DFT results

According to r²SCAN, Zn2NiO4 (Cmmm) has a theoretical direct band gap of 0.78 eV.

According to r2SCAN+rVV10, AlAuGeTe3 (R3m, no. 160) has a minimum optical vibrational frequency of -25 1/cm and a maximum phonon frequency ω_max at Γ (with NAC) of 379 1/cm.